First-principles data

According to r2SCAN+D3(BJ), InSbS3 (Cmc21, No. 36) has an enthalpy of formation of -0.6 eV/atom.

According to GGA-PBEsol, ilmenite-type LiNbO3 (+4.5% shear strain between [1-100] and [11-20]) has a lowest q = 0 optical phonon frequency ν_opt (minus sign if imaginary) of 164.4 cm⁻¹.

At the GGA-PBEsol level, Ta2Ru2PtCo3 (C2/m, No. 12) shows a K0 of 287 GPa.

At the PET-MAD-S 1.6 (machine-learned potential) level, V2Nb2CN (P3m1, No. 156) shows a lowest q = 0 optical phonon frequency ν_opt (minus sign if imaginary) of 41.50 cm⁻¹.